Computed values

In2AlGaTe6 (P1) was studied in mBJ, where its me* equals 0.27 m_e.

Fe4Co3Ni (P4/mmm) was studied in LAK, where its electronic density of states near the Fermi level (within about 0.2 eV) equals 0.677 states/eV per atom, its spin polarisation near the Fermi level equals -60.86 % and its highest spin moment of any atom equals 3.144 μB.

Within HSE06@PBE, orthorhombic ordered WS1.5Te0.5 (Pmc2_1) (uniaxial strain ∥ [100]: -3.6%, transverse dimensions constant) is found to have a computed lowest direct bandgap of 1.583 eV.

orthorhombic aluminum niobate (Pnc2) was studied in AM05, where its atomic volume equals 10 A^3/atom.

Within DFT (PBEsol), monoclinic ordered Hf0.5Ti0.5O2 (C2/m) (uniaxial strain ∥ [010]: +1.5%) is found to have an atomic volume of 13 A^3/atom.

Within SevenNet-0 (machine-learned potential), monoclinic PtCo3SiGe (Pm) is found to have a frequency of the lowest Γ-point optical mode (negative values denote imaginary frequencies) of 44.79 cm-1.

Within MACE-MPA-0 (machine-learned potential), monoclinic WVTiGe6 (P2) (uniaxial strain ∥ [010]: -2.4%) is found to have an E(ε) − E(0) of 8.298 meV per atom and an applied uniaxial stress (σ > 0 for tension) of -7.253 GPa.

monoclinic Ti5NbO12 (C2/m) (biaxially strained by -1.6% in the (001) plane) was studied in GFN1-xTB (tight binding), where its E(ε) − E(0) equals 4.417 meV per atom and its mean in-plane normal stress in the tension-positive convention equals -4.785 GPa.

BeCoCrO4 (Pnma) was studied in PBE+U, where its highest spin moment of any atom equals 2.960 μB.

Within MACE-MPA-0 (machine-learned potential), cubic ordered NaBr0.75Cl0.25 (Pm-3m) (biaxially strained by +1% in the (001) plane) is found to have an E(ε) − E(0) of 0.713 meV per atom and a mean in-plane normal stress in the tension-positive convention of 0.414 GPa.

Within PET-OMAD-S (machine-learned potential), tetragonal AlSc2YN4 (I-4m2) is found to have an atomic volume of 11 A^3/atom.

Ag2GaAlS4 (I-4) was studied in DFT (PBE), where its crystal density equals 4.184 g/cm^3, its nearest-neighbor distance averaged over all atoms equals 2.356 angstrom, its unit-cell edge length a equals 5.758 angstrom, its lattice constant c equals 10.55 angstrom and its average of the 4 shortest interatomic distances from the Ag site equals 2.568 angstrom.

An isolated sheet of molybdenum ditelluride was studied in HSE06 hybrid DFT, where its computed bandgap energy equals 1.6 eV.

Within WC, orthorhombic ordered In0.5Al0.5P0.5Sb0.5 (Pmm2) (shear strain of +3% between the [010] and [100] directions) (remark: doubtful: the gap is so narrow that the bands may be crossed or inverted) is found to have a computed bandgap energy of 0.1 eV.

Within r2SCAN meta-GGA, cubic PdNi3 (Fm-3m) (under 4 GPa) (remark: doubtful) is found to have a mean Fermi speed of 3.530 10⁵ m/s.

rhombohedral PtO8ICl (R3) was studied in rVV10, where its ΔHf equals 0.0 eV per atom.